DFT results

Crystal  Symmetry  Theory  Result
AgCuF4  C2/c  r2SCAN shifted to the HSE06 gap  refractive index at 589 nm (along b) 0.82; refractive index at 589 nm (at 20° from c) 0.57; refractive index at 589 nm (at 19° from a) 2.26
cubic VMnRuSi  F-43m  r²SCAN  states at the Fermi level per eV per atom of its element (V 3d) 0.20; states at the Fermi level per eV per atom of its element (Mn 3d) 0.28; states at the Fermi level per eV per atom of its element (Ru 4d) 0.13; states at the Fermi level per eV per atom of its element (Si 3p) 0.010
Y2CoGe  Amm2  r²SCAN  states at the Fermi level per eV per atom of its element (Y 4d) 0.47; states at the Fermi level per eV per atom of its element (Co 3d) 0.72; states at the Fermi level per eV per atom of its element (Ge 4s) 0.005; states at the Fermi level per eV per atom of its element (Ge 4p) 0.49
triclinic Li<sub>5</sub>Cr<sub>3</sub>(PO<sub>4</sub>)<sub>4</sub>  P1  r2SCAN+U  magnetic moment 0.11 μB/atom
tetragonal Ti<sub>15</sub>NbO<sub>32</sub>  P-4m2  r2SCAN+U  nearest neighbours (Ti–O) 1.93 Å; nearest neighbours (Nb–O) 1.95 Å
orthorhombic Ba<sub>2</sub>SrPt  Pnna  r²SCAN  states at the Fermi level per eV per atom of its element (Ba 5d) 0.43; states at the Fermi level per eV per atom of its element (Sr 4d) 0.31; states at the Fermi level per eV per atom of its element (Pt 5d) 0.025
trigonal RbBiSnBr<sub>6</sub>  P312  r2SCAN+rVV10  electron mass (in the ab plane) 0.59 m_e; electron mass (along c) 1.3 m_e
monoclinic C<sub>11</sub>H<sub>17</sub>NO<sub>4</sub>  Cc  r2SCAN+rVV10 shifted to the HSE06 gap  refractive index at long wavelengths 1.58; electronic permittivity 2.49; refractive index at 589 nm 1.59; birefringence at long wavelengths 0.104; birefringence at 589 nm 0.110; Abbe number 60